First-principles data

A defect pair of a Si atom occupying a La lattice site and a Zr atom occupying a La lattice site (Si(La)–Zr(La)) in hexagonal lanthanum oxide (charge +1, spin 1/2, about Cs symmetry, nucleus: La with 7 O at 2.37 to 2.72 Å, 5.76 Å from the atom with the most spin, mean of 2 alike) was studied in hybrid DFT (HSE06) (remark: hardly checked against measurements for such a metal; this charge is never the stable one; the isotropic part lacks core polarization), where its isotropic ¹³⁹La hyperfine coupling a equals 7.47 MHz and its axial ¹³⁹La hyperfine coupling b (A∥ = a + 2b) equals 0.28 MHz.